First-principles data

| Crystal | Symmetry | System | Theory | Calculated HOMO-LUMO gap [eV] |
|---|---|---|---|---|
| ordered Sn0.125Ge0.875 | P-4m2 | neutral Sn vacancy (VSn), simulation box of 32 atoms | HSE06 | 0.000 |